{"compound": "low-density amorphous InGaZnO4 (5.24 g/cm³)", "system": "O atom (neighbours Ga at 1.96 Å (which has 5 O), Zn at 2.00 Å (4 O), In at 2.03 Å (5 O)), quenched sample no. 2, free of defects, convolved with a 1 eV broadening function, energies calibrated on the observed peak of ZnO", "method": "r²SCAN with half a core hole", "remark": "not checked against measurements; a learned potential made the glass", "oxygen K-edge photoabsorption cross section at peak 1 of 3 [Mb]": 0.71, "O K-edge absorption cross section at the 2nd of 3 peaks [Mb]": 0.99, "maximum cross-section of the 3rd of 3 peaks in the O K-edge absorption spectrum [Mb]": 0.92}
{"compound": "In-Ga-Zn oxide (amorphous, 1:1:2 metal atomic ratio)", "system": "O atom (neighbours Ga at 1.82 Å (which has 4 O), Zn at 1.94 Å (4 O), In at 2.19 Å (5 O)), defect-free melt-quenched model 3, after rearrangement to a lower-energy configuration, 1 eV broadening, energies calibrated against the measured peak of ZnO", "method": "r²SCAN with a full core hole", "remark": "not checked against measurements; a learned potential made the glass", "maximum cross section σ_max of the sole O K-edge absorption peak [Mb]": 1.21}
{"compound": "In-Ga-Zn oxide (amorphous, 1:1:4 metal atomic ratio)", "system": "O atom (neighbours Zn at 1.86 Å (which has 4 O), Zn at 1.89 Å (4 O), In at 2.08 Å (5 O)), quenched sample no. 4, free of defects, convolved with a 1 eV broadening function, energies calibrated on the observed peak of ZnO", "method": "r²SCAN with half a core hole", "remark": "not checked against measurements; a learned potential made the glass", "oxygen K-edge photoabsorption cross section at peak 1 of 2 [Mb]": 1.04, "O K-edge absorption cross section at the 2nd of 2 peaks [Mb]": 0.41}